rhombohedral LiAgCl₂ (R3̄m, rhombohedral), point defect Mg(Li), 1/7 substitution
functional: DFT (PBEsol)
length of lattice vector a: 3.669 Å
c: 22.16 Å
doped-site bond distance d_avg, averaged over the 6 nearest neighbours: 2.488 Å
volumetric strain based on volume per atom: 1.403 %

Ge-I, (111) surface plane, H-terminated 16.4 Å slab
functional: PBE+SOC
calculated direct band gap: 0.219 eV

NbWS₂Se₂, neutral point defect V(W) in a sheet, 36-atom cell, chemical potentials of the pure elements
functional: MACE-MPA-0 (machine-learned potential)
formation energy: 3.76 eV

monoclinic LaY₅Nb₂O₁₄ (C2/m, monoclinic)
functional: DFT (PBE)
remark: doubtful
effective mass of electrons: 1.81 m_0